Computed values

r2SCAN meta-GGA gives crystalline HfNbC2 on amorphous ZrO2 with 7 O/nm² between them (remark: a learned potential made the glass; this method failed its lab check) an effective work function of 3.599 eV. r²SCAN+rVV10 predicts that Pnma CaTiO3(100) on Pm-3m BaZrO3(110) has an ideal work of separation of 1.61 J/m², a minimum interfacial distance of 1.92 Å and an interfacial dipole shift of 1.12 eV. r²SCAN+rVV10 with HSE06 band edges gives GaGeTe on PtSeTe a conduction band offset ΔE_c (positive if lower in the bottom layer) of -0.079 eV. r²SCAN with HSE06 band edges gives AlSc on amorphous HfSiO4 (remark: a learned potential made the glass; doubtful) a p-type Schottky barrier of 5.053 eV. r²SCAN+rVV10 predicts that P63mc MgTe(10-10) on a Fm-3m RaF2(111) substrate has an ideal work of separation of 0.82 J/m², a minimum interfacial distance of 1.90 Å and an interfacial dipole shift of 1.34 eV. r²SCAN+rVV10 with HSE06 band edges predicts that monolayer α-In2Se3 (octahedral In down) supported on CoSi2(111) (remark: the sheet didn't stay whole; this method failed a lab check: a barrier's change between two contacts, against spectra) has an n-type Schottky barrier of -0.385 eV and a p-type Schottky barrier of 1.923 eV. r²SCAN with hybrid band edges predicts that an amorphous Hf0.9Pr0.1O1.95 gate dielectric on GaN (remark: a learned potential made the glass; 4f levels left out) has a hole injection barrier of 1.007 eV. r²SCAN+rVV10 gives P63/m Si3N4(0001) on a Fm-3m Pd(111) substrate (remark: an idealized interface; this method failed its lab check) an inverse interfacial capacitance density at fixed ionic positions of -2.4 m²/F and a ΔEOT (frozen ions) of -0.8 Å. HSE06+SOC predicts that the junction between Ge and Si0.5625Ge0.4375, (110) orientation, at the in-plane lattice constant of Ge has a conduction band offset ΔE_c (positive if lower in the first layer) of -0.186 eV, a valence band offset ΔE_v (positive if lower in the second layer) of 0.345 eV, a theoretical band gap of the first layer of 0.716 eV and a theoretical band gap of the second layer of 0.875 eV. r²SCAN+rVV10 predicts that Fm-3m Al(100) on Fm-3m TiC(100) has an ideal work of separation of 2.28 J/m², a minimum interfacial distance of 2.01 Å and a work function difference (film minus the substrate) of -0.40 eV. r²SCAN+rVV10 predicts that P4/mbm Mo3B2(201) on Ia-3d Y3Al5O12(110) has a minimum interfacial distance of 1.85 Å. r²SCAN+rVV10 with HSE06 band edges gives monolayer GeS supported on TiTe2 (remark: this method failed a lab check: a barrier's change between two contacts, against spectra) an n-type Schottky barrier of 1.778 eV and a p-type Schottky barrier of 0.622 eV. r2SCAN meta-GGA predicts that the RbO_x-layered amorphous SiO2/largely crystalline HfO2 stack (remark: a learned potential made the glass) has an added stack thickness Δt of 2.868 Å and an energy per cation with respect to the bulk crystalline oxide of -1.716 eV. r²SCAN+rVV10 with HSE06 band edges predicts that the P-6m2 WN(0001)/P6322 BaAl2O4(0001) interface (remark: this method failed a lab check: a barrier's change between two metals on one substrate) has an n-type Schottky barrier of 1.44 eV and a p-type Schottky barrier of 4.19 eV. a dielectric-dependent hybrid+SOC gives the junction between β-AlIn0.25Ga0.75O3 and β-Al0.75In0.5Ga0.75O3, (010) orientation, at the in-plane lattice constant of β-Ga2O3 a conduction band offset ΔE_c (positive if lower in the first layer) of -0.661 eV, a theoretical band gap of the first layer of 5.733 eV and a theoretical band gap of the second layer of 4.960 eV. HSE06 hybrid DFT gives F-43m AlAs(110) on P-4m2 Ga2AsP(112) [zincblende (110)], lattice match 2 (remark: not checked against measurements) a valence band offset ΔE_v (positive if lower in the substrate) of -0.29 eV and a conduction band offset ΔE_c (positive if lower in the substrate) of -0.07 eV. HSE06+SOC gives the junction between InP and InAs0.1875P0.8125, (001) orientation, at the in-plane lattice constant of InP a conduction band offset ΔE_c (positive if lower in the first layer) of -0.083 eV, a valence band offset ΔE_v (positive if lower in the second layer) of -0.135 eV, a theoretical band gap of the first layer of 1.384 eV and a theoretical band gap of the second layer of 1.166 eV. r²SCAN+rVV10 with HSE06 band edges gives the β-gallia-type Al2O3(100)/Be(0001) interface an n-type Schottky barrier of 4.02 eV. r2SCAN meta-GGA gives a Ni3Co gate electrode on amorphous HfO2 (remark: a learned potential made the glass) a vacuum WF of the gate electrode with the dielectric removed of 4.408 eV and an unrelaxed work of adhesion of 2.007 J/m². r2SCAN meta-GGA gives a crystalline MoTi gate electrode on amorphous Al2O3, with 2 interfacial O atoms per nm² (remark: a learned potential made the glass; this method failed its lab check) an effective work function of 4.132 eV. r²SCAN+rVV10 with HSE06 band edges gives the zinc blende-type BN(110)/RuAl(110) interface an n-type Schottky barrier of 3.26 eV. r²SCAN with HSE06 band edges predicts that a TaSi2 contact to AlN(000-1) (remark: this method failed its lab check) has an n-type Schottky barrier of 1.64 eV and a p-type Schottky barrier of 3.97 eV. r2SCAN meta-GGA gives an interstitial Na atom at the Si0.5Ge0.5-on-Si(110) interface (1.19·10¹⁴ at./cm²) (remark: the alloy is an ordered stand-in) a solute segregation energy ΔE_seg referenced to a bulk-like site in Si of -0.27 eV, a bulk-to-interface segregation energy ΔE_seg (Si0.5Ge0.5 bulk reference) of 0.00 eV and an impurity energy in bulk Si0.5Ge0.5 relative to bulk silicon of -0.27 eV. dielectric-dependent PBE0 gives an amorphous Si0.8Nb0.2O1.8N0.2 gate dielectric on GaN (remark: a learned potential made the glass) a theoretical E_g (insulator) of 6.385 eV. r2SCAN meta-GGA predicts that a largely disordered PtZr gate electrode on amorphous ZrO2, with 2 interfacial O atoms per nm² (remark: a learned potential made the glass; this method failed its lab check) has an effective work function of 3.833 eV. r2SCAN meta-GGA predicts that a RhPb2 contact to GaSb(110) has an interface energy E_int of 0.42 J/m². r²SCAN+rVV10 gives P-31m Ta2N(10-10) on P21/m ZrS3(001) (remark: this method failed a lab check: work of separation) an ideal work of separation of 2.00 J/m². r²SCAN+rVV10 predicts that the ZnO(11−20)/Ag(111) interface has an interfacial spacing d of 2.26 Å. r²SCAN+rVV10 with HSE06 band edges predicts that F-43m BeTe(111)B on Pmn21 Cu2HgSiSe4(010) has a valence band offset ΔE_v (positive if lower in the substrate) of 0.43 eV and a conduction band offset ΔE_c (positive if lower in the substrate) of 1.77 eV. r²SCAN+rVV10 gives Pnma PdSi(101) on F-43m GaAs(110) (remark: this method failed a lab check: work of separation) an ideal work of separation of 1.19 J/m². r²SCAN with HSE06 band edges predicts that Pd3Pb on SiGe(001) (remark: this method failed its lab check) has an n-type Schottky barrier of 0.77 eV and a p-type Schottky barrier of 0.26 eV. r²SCAN+rVV10 gives the CaCO3(10−14)/TiN(001) interface (remark: this method failed its lab check) an ideal work of separation of 0.86 J/m², a W_adh (upper limit 2 × metal surface energy) of 0.86 J/m² and a Young contact angle θ_Y of 121 °.